We ran DFT (PBEsol) on ScH2 (space group Fm-3m) (on the lattice of LuH2) and found that its lowest zone-centre optic mode frequency (negative when imaginary) is 828.6 cm^-1.